DFT results

Li₇W₅O₁₆ (P1); r2SCAN+U+rVV10; net magnetization 0.00 μB/atom
thortveitite-type manganese pyrophosphate; r2SCAN+U; net magnetization 0.00 μB/atom
Ba3(AsO4)2 (R-3m); DFT-r2SCAN; net magnetization 0.00 μB/atom
Mn6RhPt (P4/mmm); DFT-r2SCAN; net magnetization 0.89 μB/atom
MgCoO₂ (P4/mmm); r2SCAN+U; net magnetization 0.00 μB/atom
Sc₂SnSb (R3̄m); optB86b-vdW; net magnetization 0.00 μB/atom
dizirconium silicide (Zr₂Si) (I4/mcm); DFT-r2SCAN; net magnetization 0.00 μB/atom
RbCuZrS₃ (Cmcm); r2SCANh; net magnetization 0.00 μB/atom
BaZrTe₃ (Pnma); DFT-r2SCAN; net magnetization 0.00 μB/atom
Bi₂O₂(SO₄) (C2/c); r2SCAN+rVV10; net magnetization 0.00 μB/atom
Ti₄CoSb₂ (I4/mcm); DFT-r2SCAN (remark: the magnetic order is undecided); net magnetization 0.00 μB/atom
CuPS (Pnma); DFT-r2SCAN; net magnetization 0.00 μB/atom
MoCrAl₂B₂ (Amm2); DFT-PBEsol; net magnetization 0.00 μB/atom
BiIrO4 (C2/c); DFT-r2SCAN; net magnetization 0.00 μB/atom
Cs₂HgSe₂ (Pbam); r2SCAN+rVV10; net magnetization 0.00 μB/atom
CoAl₃O₆ (R3); DFT-r2SCAN; net magnetization 0.00 μB/atom
NaCl-type barium polonide; DFT-r2SCAN; net magnetization 0.00 μB/atom
Zr₃Ta₂C₅ (R3̄m); DFT-r2SCAN; net magnetization 0.00 μB/atom
LiCoCrO₄ (Imma); DFT-HSE06; net magnetization 0.29 μB/atom
CrMn3 (Cm); DFT-r2SCAN; net magnetization 1.20 μB/atom
MgSnN2 (Pna21); DFT-r2SCAN; net magnetization 0.00 μB/atom
Ba₂NbO₃N (Pnma); DFT-r2SCAN; net magnetization 0.00 μB/atom
wurtzite ZnO (P63mc); DFT-r2SCAN; net magnetization 0.00 μB/atom; vs measured: ZnO (P63mc): saturation moment per atom 0.0045 μB (298 K, defect-induced magnetism, 480 nm thick film, maximum versus thickness; bulk is diamagnetic, SQUID magnetometry)
CaV₄O₉ (P4/n); r2SCAN+U+rVV10 (remark: the magnetic order is undecided); net magnetization 0.00 μB/atom
Gd3Co2Ge4 (C2/m); DFT-r2SCAN; net magnetization 0.00 μB/atom
SrCu₂O₂ (I4₁/amd); DFT-r2SCAN; net magnetization 0.00 μB/atom
Zn3Al2Se6 (R3); DFT-r2SCAN; net magnetization 0.00 μB/atom
Sc₂GeSe (I4₁/amd); DFT-r2SCAN; net magnetization 0.00 μB/atom
Y2Cu2O5 (Pna21); DFT-HSE06 (remark: the magnetic order is undecided); net magnetization 0.00 μB/atom
ZrTa₂C₃ (Immm); DFT-r2SCAN; net magnetization 0.00 μB/atom
LaCo₂H₆ (Cmmm); DFT-r2SCAN; net magnetization 0.00 μB/atom
Ca₂RhIrO₆ (C2/m); DFT-r2SCAN; net magnetization 0.00 μB/atom